Computed values

Measurements on MgSe (F-43m) find a band gap of 4.05 eV (zinc blende, 300 K).
Q: What does GGA-PBEsol give for zinc-blende MgSe (F-43m)?
A: The calculated band gap is 2.52 eV.

Task: estimate the B3LYP result for NaLiN2O6 (R-3).
Answer: calculated band gap 5.28 eV